When the point defect Cu_Si in Ir2Si (space group No. 62) (25% Cu doping) is calculated with r2SCAN+SOC, the density of states within about 0.4 eV of the Fermi energy is 0.590 states/eV per atom. We ran r²SCAN on a CdSeTeZn(0 1 0) slab (space group No. 9) (t_film = 17.2 Å) and found that its valence band maximum below the vacuum level is 5.7 eV. When the point defect V_Li (q = 0) in Br6HfLi2 (space group No. 162) (27-atom host supercell, chemical potentials taken from the elemental phases) is calculated with HSE06+D3(BJ) (remark: doubtful: it includes the strain energy of another functional's geometry), the defect formation energy is 4.9 eV. We ran r²SCAN on the point defect Pt_Pd (site 3 of 4) in BiO4Pd2 (space group No. 2) (substitution level 1/8) and found that its lattice constant a is 5.706 Å, its b is 6.112 Å, its c lattice constant is 6.430 Å, its mean dopant-site bond length (CN = 4) is 2.014 Å and its ΔV/V (per-atom volumes) is -0.013 %. We ran WC on a BeCd3Te4(1 0 0) slab (space group No. 121) (t_film = 15.7 Å) and found that its valence band maximum below the vacuum level is 5.4 eV. We ran SCAN+rVV10 on the point defect Mn_Fe in FeIrSi2Y (space group No. 119) (substitution level 1/5) (remark: doubtful: it includes the strain energy of another functional's geometry) and found that its energy of substitution is -0.3 eV. We ran GGA-PBEsol on In4AlP3Sb2 (space group Imm2) (remark: doubtful: it relaxed to a cell whose proportions differ from the given one's by over 8%) and found that its average volume per atom is 28 Å³/atom. When a free-standing 2D crystal of Ge4S6SeTe is calculated with HSE (remark: doubtful: it includes the strain energy of another functional's geometry), the E_form is -0.1 eV per atom. When the (100) surface of CsAlTe2 (space group I4/mcm) (9.0 Å film) is calculated with MGGAC, the E_vac − E_CBM is 2.5 eV. We ran r2SCAN+D3(BJ) on the point defect F_i (q = 0) in F6NaSrV (space group No. 149) (simulation box of 27 atoms) and found that its cell spin magnetic moment is 5 μB and its maximum site-projected spin moment is 1.427 μB. When Ag6P2S7Te (space group No. 6) is calculated with M06-SX, the computed electronic band gap is 2.0 eV. When a MgO4S(1 1 0) slab (space group No. 141) (t_film = 4.7 Å) is calculated with r2SCAN+rVV10, the computed E_g^dir is 5.707 eV. We ran WC on Sn2SrZn (space group No. 11) and found that its average volume per atom is 27 Å³/atom. We ran r²SCAN on CaCu2Ge6Pd4Sr3 (space group No. 8) and found that its density is 6.519 g/cm³, its mean nearest-neighbor separation is 2.641 Å, its lattice constant a is 8.910 Å, its b is 8.661 Å, its c lattice constant is 8.811 Å and its conventional unit cell angle β is 104.6 degrees. We ran GGA-PBEsol on Ge4Pd3 (space group No. 166) and found that its K_0 is 126 GPa. When a H3HoO3(0001) slab (space group No. 176) (t_film = 3.5 Å) is calculated with HSE, the E_vac − E_CBM is 1.1 eV.